Task: estimate the PBEsol result for cubic MnNi7 (Fm-3m, no. 225).
Answer: G-modulus 108 GPa and Young modulus 279 GPa

Q: What does r²SCANh give for triclinic ScGa17O18(AsO4)6 (P1, no. 1)?
A: The calculated band gap in the presence of spin-orbit coupling is 4.48 eV, the mass density is 5.13 g/cm3 and the energy above the convex hull of competing phases is 25 meV atom⁻¹.